Compound & System & Method & Remark & Mean Bader charge of Gd [e] & Mean Bader charge of Hf [e] & Mean Bader charge of Zr [e] & Mean Bader charge of O [e] \\
\hline
tetragonal (P42/nmc) Hf0.5Zr0.5O2 with Gd on 6.25% of the cation sites and compensating vacancies on 1.56% of the O sites & clamped to the polar phase's (001) plane at +1% biaxial strain, in its own lowest orientation, one quasi-random Hf15Zr15Gd2O63 cell & r2SCAN+rVV10 & the tetragonal cell is distorted, and is tetragonal only on average & 2.22 & 2.73 & 2.69 & -1.36 \\